Calculated properties

Q: What does HSE06 give for an O atom (bonded to 2 Si at 1.69 to 1.74 Å, 1 Hf at 2.58 Å and 1 Zr at 2.61 Å; 3.3 Å from the defect's centre; 0.3 Å into the amorphous SiO2 from the interface) at an O vacancy with added Cl (charge +3; 0.5 Å into the amorphous SiO2 from the interface) in a stack of o-Hf$_{0.5}$Zr$_{0.5}$O$_2$(100)/a-SiO$_2$ heterostructure (remark: one small model of the interface; the alloy is an ordered stand-in)?
A: The intrinsic-atomic-orbital (IAO) charge of O (ground state) is -0.89 e.

Task: estimate the GGA-PBEsol result for the band of the C-H stretch of CH3 bonded to In and Mo (the lower in wavenumber of 2 such; one mode per cell) at the reacting site after the step InMe3 → InMe2* + Me* on bare molybdenum (110) substrate (cell area 1.1 nm²) (remark: the product may have lower forms).
Answer: mean length of the stretching bonds 1.165 Å

Task: estimate the transition-state theory on rev-vdW-DF2//r2SCAN+rVV10 result for the reaction OH* + H2S → SH* + H2O (surface group's replacement) on hydroxylated anatase TiO2(001), with 4.7 terminal OH per nm² (1.28 nm² cell) (remark: not checked against measurements; the products lie above the transition state).
Answer: log10 of the rate constant of crossing the barrier in s⁻¹ (from the adsorbed state, 300 °C) 5.2 and log10 of the rate constant of crossing the barrier in s⁻¹ (from the adsorbed state, 400 °C) 6.3

Task: estimate the LAK on r2SCAN geometries result for an In atom (bonded to 6 O at 2.05 to 2.26 Å) in amorphous In-Ga-Zn-O (In:Ga:Zn = 1:1:2) (defect-free, melt-quenched sample 7) (remark: such values missed their lab check, which had only other elements; a learned potential made the glass).
Answer: quadrupole coupling C_Q of ¹¹⁵In 189 MHz

Task: estimate the HSE06 result for Be on Al's site next to Sc on Al's site in wurtzite AlN in P63mc (charge 0, spin 1/2, about C1 symmetry, nucleus: Be with 3 N at 1.68 to 1.74 Å, part of the defect, 2.6 Å from the atom with the most spin).
Answer: net p spin on the atom (in its PAW sphere) -0.002 electrons

Q: What does r²SCAN give for an O atom (bonded to 1 In, 1 Ga and 1 Zn; 3.86 Å from the defect) at interstitial H (charge -1; as H on metal; nearest metals Zn at 1.6 Å, Ga at 1.7 Å, Ga at 3.2 Å, Ga at 3.5 Å and Zn at 3.6 Å) in amorphous In-Ga-Zn-O (In:Ga:Zn = 2:3:1) (remark: not checked against measurements; a learned potential made the glass; usually not the lowest form at this charge; without the cell's charged background, about 0.2 eV higher per unit of positive charge; with the core hole its sign may differ)?
A: The initial-state O 1s binding-energy shift (relative to its element's mean in the defect-free film) is -0.57 eV and the initial-state O 1s binding-energy shift (relative to the same atom without the defect) is 0.09 eV.

Q: What does rev-vdW-DF2 on r2SCAN+rVV10 geometries give for the reaction Si-O + NH3 → Si-NH2 + H-O of one molecule with one Si-O bond in low-density amorphous SiO$_2$ (one 1.63 Å bond screened for low saddle-point and product energies, nearest neighbours 4 O for the attacked Si and 2 Si for the leaving O, whose bond angle is 160°) (remark: barely checked against measurements; the glass is a bond-switching model; probably about 0.2 eV too low, to judge by coupled cluster on molecules)?
A: The transition-state energy (relative to the free gas and the empty glass) is 0.58 eV and the activation barrier (from the molecule's lowest state beside the bond) is 1.39 eV.

Task: estimate the HSE06 result for a defect pair of F at the O position and Nb at the Zr position in baddeleyite (ZrO$_2$) (ground-state configuration in each charge state) (remark: the pair may not be bound; not checked against measurements).
Answer: relaxation volume (charge +2, Fermi level at the valence band top) -2.7 Å³, relaxation volume (charge +2, Fermi level at the conduction band bottom) -3.8 Å³, slope of the formation energy with tensile biaxial strain in the (001) plane (charge +2, Fermi level at the valence band top) 142 meV/% and slope of the formation energy with tensile strain under uniaxial stress along [100] (charge +2, Fermi level at the valence band top) 89 meV/%

Q: What does r2SCAN+rVV10 give for HBr adsorbed on GaN(0001), with H on three in four of the top Ga atoms (coverage 0.95 per nm², intact) (remark: the slab has an unscreened polarization field; at best metastable, as a reacted form is lower in r2SCAN+rVV10)?
A: The deformation energy of the surface is 0.00 eV, the deformation energy of the adsorbate is 0.00 eV, the interaction energy of the deformed adsorbate and surface is -0.14 eV, the nonlocal dispersion term of the adsorption energy is -0.08 eV, the zero-point energy change on adsorption is 0.02 eV and the highest harmonic wavenumber of the adsorbate is 2445 cm-1.

Q: What does binary-encounter-Bethe (BEB) theory on Hartree-Fock orbitals with an ωB97M-V threshold give for gaseous MoCl5(py) (name: pentachloro(pyridine)molybdenum) (remark: not checked against measurements; its ionization threshold is unsure)?
A: The total electron-impact ionization cross section at 10 eV is 0.0908 Å², the total electron-impact ionization cross section at 12 eV is 0.511 Å², the total electron-impact ionization cross section at 15 eV is 3.49 Å², the total electron-impact ionization cross section at 20 eV is 10.2 Å², the total electron-impact ionization cross section at 30 eV is 20.0 Å² and the total electron-impact ionization cross section at 50 eV is 28.3 Å².

Q: What does HSE06 give for Si on Hf's site next to Ta on Hf's site in HfZrO4 in Pc (polar orthorhombic phase, Hf and Zr in alternate (001) planes, charge 0, spin 1/2, about C1 symmetry, nucleus: Ta with 7 O at 1.95 to 2.39 Å, part of the defect and with the most spin) (remark: this charge is never the stable one)?
A: The net spin on the atom (in its Voronoi cell) is 0.679 electrons, the net s spin on the atom (in its PAW sphere) is 0.080 electrons, the net p spin on the atom (in its PAW sphere) is 0.001 electrons, the net d spin on the atom (in its PAW sphere) is 0.675 electrons and the net f spin on the atom (in its PAW sphere) is 0.001 electrons.

Task: estimate the r2SCAN+rVV10 result for a top Al atom (originally bonded to 5 F) carrying 3 CH3COO (the surface has 3 F fewer) on (01$\bar{1}$2) surface of α-AlF$_3$ at its pentacoordinate site (1.92 nm² surface cell) (remark: a state may be metastable).
Answer: Bader charge of the Al atom 2.64 e, total Bader charge of the ligands -2.53 e, outward displacement of the Al atom 0.45 Å, length of the Al atom's shortest bond to the surface 1.75 Å and number of the Al atom's remaining bonds to the surface 3